Computed values

K2CdGeSeS3 [Cm] by PET-OMat-S (machine-learned potential) → polycrystalline shear wave velocity 1.777 km s⁻¹, elastic Debye temperature θD 197.4 K
MgOsO4, film, in (010) orientation,, about 13 Å thick ({110} on the underlying tetragonal axes), with S for the outermost O by HISS (remark: doubtful: this k-mesh is coarse for a metal) → E_vac − EF 6.32 eV
Sn2TiO4 [P42/mbc], Zr substituting for Sn, 1 in 8 by DFT (PBEsol) (remark: doubtful: the moment doesn't fit the electron count, so bands are partly filled on this k-mesh) → total spin moment per cell 1 Bohr magnetons, largest atomic spin magnetic moment 0.143 Bohr magnetons
La3Ni7Cu2(100) surface [#12], 8.2 Å film by DFT-LDA → E_vac − EF 3.63 eV
TiNb4Ge3 [I4/mcm], (101) surface, 11.2 Å film by HSE06 hybrid DFT → DOS near EF (about ±0.2 eV) 0.411 states/eV per atom
Hf3VCN3 [Amm2] by r2SCAN+rVV10 → DOS near EF (about ±0.4 eV) 0.258 states/eV per atom, spin polarisation near the Fermi level 13.06 %, largest atomic spin magnetic moment 1.578 Bohr magnetons
Au2SiSb5Se6 [#1], close pair by BEEF-vdW (remark: doubtful: it includes the strain energy of another functional's geometry) → pair binding energy (negative = bound) 0.046 eV
Ga3Al2N3P2 [R3m] by PET-MAD-S 1.6 (machine-learned potential) → isotropic shear modulus μ (Hill approximation) 70.22 GPa, isotropic Young's modulus in the Voigt–Reuss–Hill (VRH) scheme 177.7 GPa, c11 215.9 GPa, c12 63.49 GPa, c13 74.16 GPa, c33 292.6 GPa
Ir2Ni2Cu2AlGa5 [#107] by DFT (PBEsol) → cell volume per atom 12.9 Å³ per atom
AgInZrTe3(010) surface [#11], 4.1 Å film by HSE06 hybrid DFT → VBM depth below vacuum 5.72 eV
Mg2Y3Al [P-3m1] by TM → DOS near EF (about ±0.4 eV) 0.847 states/eV per atom
Cd7ZnSeTe7 [R3m], neutral Te vacancy (site 6 of 7), 48-atom cell, from the pure elements by DFT (PBEsol) → energy of formation 2.46 eV
ScZr3Pd12 [#123], V_Zr^{0} (site 2 of 2), 32-atom cell by BEEF-vdW → DOS near EF (about ±0.4 eV) 0.509 states/eV per atom
Hf2ZrMo3N6 [#189] by r2SCAN meta-GGA → DOS near EF (about ±0.4 eV) 0.259 states/eV per atom
ThSe2Cl2 [C2/m], sheet, 2 layers by rVV10 → cleaving energy 0.30 J/m2
Ca3Pd2(100) surface [#127], 15.4 Å film by DFT (PBEsol) → E_vac − EF 3.04 eV